Simulation summary

- copper(I) gallium oxide (CuGaO2) (I-42d, no. 122): PET-OMAD-S (machine-learned potential) energy relative to the R-3m structure 174.3 meV/atom
- silver aluminium oxide (AgAlO2) (I-42d, no. 122): LDA energy relative to the R-3m structure 182.3 meV/atom
- Ba2STe (R3m, no. 160): WC (remark: doubtful: it includes the strain energy of another functional's geometry) energy relative to the R-3m structure 51.27 meV/atom
- aluminium monoxycarbide (Al2CO) (P-4m2, no. 115): HSE06 (remark: doubtful: it includes the strain energy of another functional's geometry) energy relative to the R-3m structure 20.86 meV/atom
- silicon monophosphide (SiP) (P63/mmc, no. 194): RPA@r2SCAN energy relative to the R-3m structure 321.7 meV/atom
- Sb2S2Te (C2/m, no. 12): HSE06+D3(BJ) (remark: doubtful: it includes the strain energy of another functional's geometry) energy relative to the R-3m structure 6.00 meV/atom